Computed values

| compound | case | theory | remark | result |
|---|---|---|---|---|
| 4H-SiC | complex of interstitial oxygen and a carbon self-interstitial (O_{i}–C_{i}), most stable configuration of each charge state | HSE06 | not checked against measurements | charge-state transition level (2+/1+) referenced to the VBM 1.12 eV; pressure derivative of the (+2/+1) level position above the valence-band maximum 3 meV/GPa; ∂(E_CBM − ε(+2/+1))/∂P -1 meV/GPa |
| Cr adatom defect in free-standing monolayer MoTe2 (2H phase) | - | dielectric-dependent range-separated hybrid r2SCAN | the same atoms are lower as another defect; such values missed their lab check | charge-state transition level (1+/0) referenced to the VBM 0.98 eV; charge-state transition level (1+/0) under the CBM 0.93 eV; (+1/0) charge transition level relative to the vacuum level -4.42 eV |